hexagonal MnFeP by r2SCAN meta-GGA -> magnetic moment 1.51 μB per atom